Calculated properties

[DFT-r2SCAN] HfNb5C4 (P-1), neutral C vacancy (next to 2 Hf and 4 Nb), 30-atom cell, from the pure elements: formation energy E_f = 1.96 eV
[DFT (LDA)] monoclinic calcium fluorotitanate(010) surface (C2/m), film thickness 11.6 Å: ionization potential (IP) = 8.93 eV
[DFT (LDA)] Ti2NbCo (P4/mmm), (110) surface, 6.4 Å film: near-Fermi-level density of states (DOS, window half-width ≈ 0.2 eV) = 1.398 states/eV per atom
[DFT-r2SCAN] trigonal Ni2Cu7(10-10) surface (P-31m), film thickness 3.7 Å: net spin moment = 0.14 μB per atom